TiRuRhTl in F-43m by hybrid DFT (HSE06) => density of states within about 0.2 eV of the Fermi level 0.084 states/eV per atom